{"compound": "Co monomer on Rh(110)", "method": "transition-state theory on r2SCAN+rVV10 with PBEsol's prefactor", "remark": "this method missed its lab check on barriers; the slab's magnetism may be an artefact", "rate per path of hopping in the easiest direction (25 °C) [s⁻¹]": 69000, "rate per path of hopping in the easiest direction (100 °C) [s⁻¹]": 2.2e+06, "rate per path of hopping in the easiest direction (250 °C) [s⁻¹]": 1.1e+08, "rate per path of hopping in the easiest direction (400 °C) [s⁻¹]": 1e+09}